Computed values

Tl2ClI (P4/mmm) | MACE-MPA-0 (machine-learned potential) | mean atomic volume: 41.1 Å^3/atom
AlBP2 (C2/m) | rev-vdW-DF2 | mean atomic volume: 15.8 Å^3/atom
Ta5VC6 (Pmmm, no. 47) | PET-MAD-S 1.6 (machine-learned potential) | mean atomic volume: 10.8 Å^3/atom
Ca3P2 (P-3m1, no. 164) | PET-OMat-S (machine-learned potential) | mean atomic volume: 26.7 Å^3/atom